- low-cristobalite SiO$_{2}$(101) (single-silanol coverage: 4.9 nm⁻²), band of the Si-O stretch of OH bonded to Si (mixed with the bend of OH bonded to Si; motion of the slab's own bonds; the lower in wavenumber of 2 such; 3 modes per cell) at the reacting site after the step O-MoOCl3* + H → O-MoOCl2* + HCl (earlier: MoOCl4 binds at O-H and loses Cl as HCl), cell area 1.6 nm²: PBEsol (remark: such values missed their lab check in r2SCAN+rVV10; the product may have lower forms) harmonic wavenumber (intensity-weighted mean) 885 cm-1